First-principles data

crystal; symmetry; system; method; remark; result
wurtzite GaN; P63mc; Mn on Ga's site next to a vacancy of Ga, charge +1, spin 2, about C1 symmetry, nucleus: Ga with 4 N at 1.93 to 1.95 Å, 5.17 Å from the atom with the most spin; r2SCAN on HSE06 geometries; "a state with opposed spins is lower; the ground state is unsure; the isotropic part lacks core polarization; in a test radical the isotropic part was over 25% off the all-electron value"; "isotropic hf interaction constant a of ⁶⁹Ga -25.0 MHz; axial hyperfine coupling constant b of ⁶⁹Ga (with A∥ = a + 2b) -0.24 MHz"
*AlCl3F → *AlCl3 + *F on the Al/Ru-terminated RuAl(110) facet; -; -; rev-vdW-DF2; "this method missed its lab check; DFT didn't follow the whole path"; ETS − EIS, with the adsorbed reactant as initial state 0.75 eV
RuCp2/Cu(110) adsorption system with no coadsorbates; -; molecularly adsorbed at 0.93 per nm²; rev-vdW-DF2; partly dissociated, with a bond stretched by over 18%; shortest bond from adsorbate Ru to surface Cu 2.60 Å
hydroxylated m-HfO2(-111), OH_t = 2.3 nm⁻² and OH_br = 2.3 nm⁻² (t = terminal, br = bridging); -; reaction O-H* + Mn(EtCp)2 → O-Mn(EtCp)* + EtCpH (first ligand exchange), 1.31 nm² simulation cell; r2SCAN+rVV10; crowded by its periodic images; "TS distance between the H and C atoms that become bonded 1.36 Å; TS distance between the Mn and O atoms that become bonded 2.15 Å; d(O–H) at the TS (bond cleaved) 1.31 Å; TS bond length r(Mn–C), shortest of 5 bonds broken in the reaction 2.39 Å; length of the longest of 5 scissile Mn–C bonds in the TS geometry 3.25 Å; lower bound on the magnitude of the imaginary frequency at the transition state 1076 1/cm"
hexagonal La2O3; P-3m1; Co on La's site, net spin 2 μB at charge -2 and 1 μB at charge -3; DFT-HSE06; it has rearranged away from the named sites; "configuration coordinate displacement ΔQ for the -2/-3 transition 3.31 amu^½ Å; maximum atomic displacement between charge states -2 and -3 0.26 Å"
Cr-decorated Mo(110)–bcc Ta(110) coincidence interface; -; 0.63 nm² of interface per solute atom, supercell with 9:8 surface cells, rotation angle 19.5°, in-plane strains in Ta of 1.1% and 1.1%; RPBE; "the same calculation in r2SCAN missed its lab check; an idealized interface, with no sites tried inside the Ta; an atom of the conductor has entered the other material"; solute-induced change in the work of separation per solute atom in the Rice-Wang model, solute on the Mo side after fracture (negative = embrittling) -0.09 eV
indium zinc oxide (amorphous, 1 In per 5 Zn); -; "O atom (neighbours Zn at 1.91 Å (which has 4 O), Zn at 1.92 Å (4 O), Zn at 1.95 Å (4 O), Zn at 2.49 Å (5 O); 2.72 Å from the defect) at interstitial H (charge -1; as H on metal; nearest metals Zn at 1.6 Å, Zn at 1.9 Å, Zn at 2.1 Å, Zn at 3.0 Å and Zn at 3.1 Å)"; HSE06 ΔSCF on r2SCAN geometries; "not checked against measurements; a learned potential made the glass; usually not the lowest form at this charge; without the cell's charged background, about 0.2 eV higher per unit of positive charge"; O 1s core-level shift (CLS) from the mean O binding energy in the pristine film -0.68 eV
cubic nickel (Ni); No. 225; freestanding (111) thin film (t = 0.8 nm), 4-layer slab at 300 K, current in the [1-21] direction; r2SCAN on rescaled PBEsol geometries; not checked against measurements; "conductance per unit width in the ballistic limit (Fermi energy shifted by -0.2 eV) 14.6 G₀/nm; conductance per unit width in the ballistic limit (Fermi energy shifted by -0.1 eV) 14.6 G₀/nm; conductance per unit width in the ballistic limit (Fermi energy shifted by +0.1 eV) 16.2 G₀/nm; conductance per unit width in the ballistic limit (Fermi energy shifted by +0.2 eV) 16.4 G₀/nm"